First-principles data

formula  symmetry  method  result
CoCu7Ga8Al8  No. 216  r2SCAN  energy width of the hyperbolic regime 0.00 eV; C*ab 10; lightness L* 76; CIELAB a* 9; b* value -5; lowest of the three principal plasma energies 6.88 eV
Li2Ga  No. 63  r2SCAN  energy width of the hyperbolic regime 0.00 eV; C*ab 6; lightness L* 78; CIELAB a* -5; b* value 3; lowest of the three principal plasma energies 3.23 eV
delta′-LiAl3  Pm-3m  r2SCAN  energy width of the hyperbolic regime 0.00 eV; C*ab 4; lightness L* 90; CIELAB a* 0.00; b* value -4; lowest of the three principal plasma energies 8.83 eV
SrMg2Pd2  No. 139  r2SCAN  energy width of the hyperbolic regime 0.00 eV; C*ab 9; lightness L* 84; CIELAB a* 2; b* value 9; lowest of the three principal plasma energies 5.08 eV
Dy3NiGe2  No. 62  r2SCAN  energy width of the hyperbolic regime 0.00 eV; C*ab 4; lightness L* 74; CIELAB a* 0.00; b* value 4; lowest of the three principal plasma energies 1.21 eV
AsSe  No. 139  r2SCAN  energy width of the hyperbolic regime 0.47 eV; C*ab 2; lightness L* 83; CIELAB a* 0.00; b* value 2; ωp,mid/ωp,max (principal values) 1
Y2Sc4SiS5  No. 12  r2SCAN  energy width of the hyperbolic regime 0.00 eV; C*ab 12; lightness L* 55; CIELAB a* -7; b* value -10; lowest of the three principal plasma energies 4.23 eV
CaAlN  No. 129  r2SCAN  energy width of the hyperbolic regime 1.51 eV; C*ab 16; lightness L* 60; CIELAB a* 16; b* value -2; lowest of the three principal plasma energies 1.15 eV
Rh2Ir  Cmcm  r2SCAN  energy width of the hyperbolic regime 0.00 eV; C*ab 2; lightness L* 91; CIELAB a* 0.00; b* value 2; lowest of the three principal plasma energies 6.00 eV
Ta2Zn3Al14Si  No. 123  r2SCAN  energy width of the hyperbolic regime 0.00 eV; C*ab 2; lightness L* 91; CIELAB a* 0.00; b* value 2; lowest of the three principal plasma energies 4.02 eV
Sb5Te4  P-3m1  r2SCAN+D4  energy width of the hyperbolic regime 0.00 eV; C*ab 1; lightness L* 91; CIELAB a* 0.00; b* value -1; lowest of the three principal plasma energies 3.27 eV
Li63Al8N8  No. 156  r2SCAN  energy width of the hyperbolic regime 0.00 eV; C*ab 5; lightness L* 98; CIELAB a* -1; b* value 4; lowest of the three principal plasma energies 0.00 eV
K2In2BiSb  No. 129  r2SCAN+rVV10  energy width of the hyperbolic regime 0.61 eV; C*ab 7; lightness L* 73; CIELAB a* -4; b* value 6; lowest of the three principal plasma energies 0.66 eV
Mg3Pt3Ge4  No. 229  r2SCAN  energy width of the hyperbolic regime 0.00 eV; C*ab 4; lightness L* 80; CIELAB a* 0.00; b* value -4; lowest of the three principal plasma energies 3.31 eV
Cu37Ga9Si6  No. 160  r2SCAN  energy width of the hyperbolic regime 0.00 eV; C*ab 4; lightness L* 86; CIELAB a* 0.00; b* value 4; lowest of the three principal plasma energies 3.30 eV
MgTi5N6  No. 12  r2SCAN  energy width of the hyperbolic regime 0.00 eV; C*ab 44; lightness L* 65; CIELAB a* 29; b* value 33; lowest of the three principal plasma energies 4.19 eV
Pd5HgS  No. 123  r2SCAN  energy width of the hyperbolic regime 0.00 eV; C*ab 2; lightness L* 81; CIELAB a* 0.00; b* value 2; lowest of the three principal plasma energies 2.98 eV
KLa2Mn2O7  I4/mmm  r2SCAN  energy width of the hyperbolic regime 0.00 eV; C*ab 5; lightness L* 53; CIELAB a* 1; b* value 5; α_sol (flat surface) 75 %
MgCuSn  P-6m2  r2SCAN  energy width of the hyperbolic regime 0.03 eV; C*ab 1; lightness L* 84; CIELAB a* -1; b* value 0.0; lowest of the three principal plasma energies 3.78 eV
Mo2C8O2NCl4  P2/m  r2SCAN  energy width of the hyperbolic regime 1.52 eV; C*ab 7; lightness L* 55; CIELAB a* 5; b* value 5; lowest of the three principal plasma energies 0.12 eV
Ca2LaY5Te8  P4/mmm  r2SCAN+rVV10  energy width of the hyperbolic regime 0.00 eV; C*ab 31; lightness L* 38; CIELAB a* 26; b* value -16; lowest of the three principal plasma energies 4.52 eV
SnBi6Sb2Se  C2  r2SCAN+rVV10  energy width of the hyperbolic regime 0.14 eV; C*ab 1; lightness L* 92; CIELAB a* 0.00; b* value 0.0; α_sol (flat surface) 22 %
RhO2  No. 60  r2SCAN+rVV10  energy width of the hyperbolic regime 0.00 eV; C*ab 4; lightness L* 64; CIELAB a* 3; b* value 3; lowest of the three principal plasma energies 1.14 eV
WAl2C2O  R3m  r2SCAN  energy width of the hyperbolic regime 0.00 eV; C*ab 3; lightness L* 65; CIELAB a* -2; b* value 2; lowest of the three principal plasma energies 1.61 eV
delta-MoN  P63mc  r2SCAN+rVV10  energy width of the hyperbolic regime 0.00 eV; C*ab 4; lightness L* 78; CIELAB a* 3; b* value 3; lowest of the three principal plasma energies 3.40 eV
PrNdTe2  No. 186  r2SCAN+rVV10  energy width of the hyperbolic regime 0.00 eV; C*ab 33; lightness L* 65; CIELAB a* 17; b* value 29; lowest of the three principal plasma energies 1.91 eV
Ba2Pd  R-3m  r2SCAN  energy width of the hyperbolic regime 0.00 eV; C*ab 18; lightness L* 73; CIELAB a* -4; b* value 17; lowest of the three principal plasma energies 2.36 eV
orthorhombic LaTiO3  No. 62  r2SCAN  energy width of the hyperbolic regime 0.00 eV; C*ab 12; lightness L* 44; CIELAB a* 3; b* value 11; α_sol (flat surface) 75 %
MgZrNi4  No. 216  r2SCAN  energy width of the hyperbolic regime 0.00 eV; C*ab 6; lightness L* 78; CIELAB a* 6; b* value 1; lowest of the three principal plasma energies 2.81 eV
Li2B  No. 63  r2SCAN  energy width of the hyperbolic regime 0.00 eV; C*ab 6; lightness L* 78; CIELAB a* 3; b* value 5; lowest of the three principal plasma energies 2.68 eV
Bi7Te  No. 166  r2SCAN+rVV10  energy width of the hyperbolic regime 0.00 eV; C*ab 4; lightness L* 89; CIELAB a* 3; b* value -2; lowest of the three principal plasma energies 1.67 eV
Cu3Se4  No. 38  r2SCAN+rVV10  energy width of the hyperbolic regime 0.37 eV; C*ab 5; lightness L* 65; CIELAB a* 5; b* value 2; lowest of the three principal plasma energies 1.35 eV